DFT results

Within r2SCAN, TiVWCr in F-43m is found to have a 3d orbital population per Ti atom (occupied states) of 2.9, a Ti 3d-band center vs. E_F (occupied states) of -1.66 eV, a 3d orbital population per V atom (occupied states) of 3.9, a V 3d-band center vs. E_F (occupied states) of -1.62 eV, a 5d orbital population per W atom (occupied states) of 5.1 and a W 5d-band center vs. E_F (occupied states) of -2.29 eV. CaSHCl in #12 was studied in r2SCAN+rVV10 shifted to the HSE06 gap, where its index of refraction for 589 nm light polarized perpendicular to the bc-plane equals 1.76, its n_b(589 nm) equals 1.77 and its n_c(589 nm) equals 1.77. Within r2SCAN, Sn2AlInBa3 in #44 is found to have a product of resistivity and electron mean free path along the least favourable axis of 435 ×10⁻¹⁶ Ω m². RuNaO3 in #148 was studied in r2SCAN, where its DOS effective mass m_d* of the conduction band equals 17 m₀, its N_c at 300 K equals 1.7e+21 cm^-3, its energy separation to the next conduction band of the same spin equals 0.02 eV, its valence-band hole effective mass equals 1.6 m₀, its hole density-of-states effective mass equals 4.6 m₀ and its valence band effective density of states N_v at 300 K equals 2.5e+20 cm^-3. PtNb6Ta3 in #11 was studied in r2SCAN, where its NN Nb–Pt separation equals 2.71 angstrom, its distance between nearest niobium atoms equals 2.75 angstrom and its NN Ta–Nb separation equals 2.77 angstrom. Cs2CuFe3F12 in P-1 was studied in r2SCAN+U, where its average Bader volume of Cs equals 38.3 Å^3, its average Bader volume of Cu equals 8.8 Å^3, its average Bader volume of Fe equals 7.9 Å^3 and its average Bader volume of F equals 14.7 Å^3. Al20V2Sc in #227 was studied in r2SCAN, where its interband part of Im ε(ω) at a photon energy of 3 eV equals 24 and its interband part of Im ε(ω) at a photon energy of 5 eV equals 7.1. V2Te9 in C2/c was studied in r2SCAN, where its T_CW equals -367 K. Within r2SCAN, La2TcPt3Si4 in P-4m2 is found to have a 5d orbital population per La atom (occupied states) of 2.2, a La 5d-band center vs. E_F (occupied states) of -2.97 eV, a 4f orbital population per La atom (occupied states) of 0.2, a La 4f-band center vs. E_F (occupied states) of -2.09 eV, a 4d orbital population per Tc atom (occupied states) of 6.4 and a Tc 4d-band center vs. E_F (occupied states) of -1.98 eV. Within r2SCAN with spin–orbit coupling, Y2Tl2Te3S in #156 is found to have a VB spin splitting of 0.00 meV, a valence-band spin-splitting constant of 0.07 eV Å and a CB spin splitting of 220 meV. Within r2SCAN, InZnEr in #194 is found to have an interband part of Im ε(ω) at a photon energy of 0.5 eV of 86, an interband part of Im ε(ω) at a photon energy of 0.75 eV of 25, an interband part of Im ε(ω) at a photon energy of 1 eV of 14, an interband part of Im ε(ω) at a photon energy of 1.25 eV of 21, an interband part of Im ε(ω) at a photon energy of 1.5 eV of 24 and an interband part of Im ε(ω) at a photon energy of 2 eV of 12. PuSrBa2O6 in #14 was studied in r2SCAN+U, where its largest magnetic moment from the spin density integrated over an atomic sphere equals 2.13 μ_B and its energy change from the most favourable altermagnetic order to the most favourable competing order equals -1.6 meV per magnetic atom.